Computed values

r²SCAN-D4//ωB97X-D3(BJ) predicts that the gas-phase dissociative ionization e⁻ + SiMe2(OSiMe3)2 → CH3Si(O)(CH3)OSi(CH3)3 + SiMe3⁺ + 2 e⁻ (parent molecule: octamethyltrisiloxane) (remark: not checked against measurements) has a thermochemical threshold energy at 0 K of 11.87 eV.